According to transition-state theory on rev-vdW-DF2//r2SCAN+rVV10, the reaction MoCl5 → MoCl4* + Cl* at a full inhibitor layer of methanesulfonic acid (bound by MeSO3H → CH3SO3* + ½ H2; 5.9 per nm²), less one molecule per cell, on Mo(110) (clean surface) (1.54 nm² supercell, gas pressure 10 Pa) (remark: not checked against measurements; a higher saddle may lie on the way; an unconfirmed saddle; each molecule is taken to wait as the bound ion; the adsorbed precursor is ionized, so this holds only at about one per cell; the product can fall back, so it assumes a further step that takes 1 s; the reference layer relaxed to a lower form; with estimated vibrations) has a log10 of net reaction events per site per second at 250 °C, disregarding competing reactions of -16.2, a log10 of net reaction events per site per second at 400 °C, disregarding competing reactions of -12.8 and a log10 of net reaction events per site per second at 550 °C, disregarding competing reactions of -10.7. At the r2SCAN+rVV10 level, La-doped tetragonal (P42/nmc) HfO2 with La on 6.25% of cation sites and compensating vacancies on 1.56% of O sites (ε_xx = ε_yy = +2% referred to the polar phase's (111) plane, this phase's own lowest-energy orientation, one SQS realization, Hf30La2O63) (remark: the tetragonal cell is distorted, and is tetragonal only on average) shows a crystal volume per cation-sublattice site of 34.30 Å³ and a mean in-plane stress (tensile positive) of 3.1 GPa. At the BEEF-vdW on rev-vdW-DF2 geometries level, an ordered monolayer of the carboxylic acid C13H26O2 (R-COOH → RCOO* + ½ H2, R = dodecyl) on adsorbate-free Ta(110) surface (grafting density 5.21 molecules/nm², 2 per simulation cell) (remark: this kind of calculation missed its lab check; such changes were mostly too negative; a carboxylate has bent over, and binds through its carbon too) shows a WF shift vs. uncoated substrate of -1.69 eV. According to HSE06-D3(BJ)//r2SCAN+rVV10, the etch step (*O)2SiF2 + PF5(g) → (*O)SiF3 + *OPF4 (PF5 breaking the Si-O back bond; once the site has reacted with 1 HF) on α-cristobalite SiO2(101) with 4.9 single silanols per nm² (1.63 nm² cell) has a computed HOMO–LUMO gap of the thin slab before the step, including surface states of 7.72 eV, a slab HOMO energy vs. vacuum before the reaction step of -9.16 eV, an E_LUMO − E_vac of the slab before reaction of -1.44 eV, a computed transition-state bandgap of the thin slab with surface states of 7.73 eV and a computed thin-slab band gap including surface states with the products adsorbed of 7.57 eV. According to B2GP-PLYP-D3(BJ)//ωB97X-D3(BJ), gaseous AlCl2 (name: aluminium dichloride) has an adiabatic ionization energy of 7.81 eV. According to DFT (PBEsol), tetragonal (P42/nmc) Hf0.5Zr0.5O2 with Mg on 3.12% of the cation sites and compensating vacancies on 1.56% of the O sites (clamped to the polar phase's (111) plane at +1% biaxial strain, in its own lowest orientation, one quasi-random Zr16Hf15MgO63 cell) (remark: the same calculation in r2SCAN+rVV10 missed its lab check; the tetragonal cell is distorted, and is tetragonal only on average) has a ΔE vs. polar Pca21 film of 27.1 meV per formula unit. According to hybrid DFT (HSE06), neodymium-doped ZrO2, monoclinic P21/c polymorph, 6.25% cation-site substitution, 1.56% of O sites vacant as compensation (fully relaxed, single Zr30Nd2O63 SQS) (remark: not checked against measurements; 4f levels left out) has a computed energy band gap (counting any defect levels) of 5.01 eV. At the HSE06 ΔSCF on r2SCAN geometries level, an O atom (neighbours Ga at 1.94 Å (which has 5 O), Ga at 1.95 Å (5 O), Ga at 2.15 Å (5 O), In at 2.18 Å (5 O); 2.49 Å from the defect) at an O vacancy (charge 0; the missing O was bonded to 1 In and 2 Ga; nearest metals Ga at 1.5 Å, Ga at 1.5 Å, In at 2.3 Å, Ga at 2.7 Å and Ga at 3.5 Å) in non-crystalline In–Ga–Zn oxide with [In]:[Ga]:[Zn] = 2:3:1 (remark: not checked against measurements; a learned potential made the glass) shows an O 1s binding energy relative to the average for oxygen in the defect-free film of 0.19 eV. At the LAK level, LiRhAl2 (space group Fm-3m) (remark: not checked against measurements) shows a ballistic conductance per unit area across the (001) plane of 0.898 ×10¹⁵ S/m², a ballistic conductance per unit area across the (110) plane of 0.885 ×10¹⁵ S/m², a ballistic conductance per unit area across the (111) plane of 0.899 ×10¹⁵ S/m² and a mean ballistic G/A, averaged over all planes of 0.896 ×10¹⁵ S/m². At the ωB97M-V//ωB97X-D3(BJ) level, the gas-phase dissociation AlCl2(OEt) → AlCl2 + OEt (remark: not checked against measurements; a structure keeps a stray imaginary mode) shows a BDE(0 K) of 4.83 eV. At the RPBE on r2SCAN+rVV10 geometries level, a shorted FeCAP made of (111)-oriented Pca21 Hf0.5Zr0.5O2 and Ru(0001) electrodes (6 cation planes thick, ordered alloy, hcp Ru strained to fit the film, abrupt single-domain model, polarization counted from cubic fluorite, with 1/4 O removed for each outermost cation at its top interface) (remark: not checked against measurements; such voltages were far off in lab checks, mostly with the wrong sign) shows a built-in voltage V_bi (top minus bottom electron barrier, D = 0) of -0.13 V. According to PBEsol ΔSCF on r2SCAN+rVV10 geometries, a surface N atom (bonded to 2 H and Si, and to Zr of the adsorbate; donating an H bond to N; level with the adsorbate-free surface's top heavy atom) beside intact adsorbed ZrCl4 on Si3N4(0001) (β phase, NH2: 6.0 nm⁻², NH: 6.0 nm⁻²) (at a coverage of 0.67/nm²) (remark: its lab check passed, but had no case like this) has a N 1s core-level binding energy (CLBE, from the surface's pre-adsorption vacuum level, aligned to one measured peak) of 402.58 eV and an E_B(N 1s) − E_B(substrate N 1s) of 2.03 eV.